Q: What does r2SCAN give for Nb4CN2 (space group I4/mmm)?
A: The lattice constant a is 4.421 Å, the lattice constant c is 8.704 Å, the crystal density is 8.035 g cm⁻³ and the average nearest-neighbour interatomic distance is 2.150 Å.

Q: What does HSE06@PBE give for zinc oxide (ZnO)?
A: The computed lowest direct bandgap is 2.506 eV.
Experiment gives it a band gap of 3.3 eV (298 K).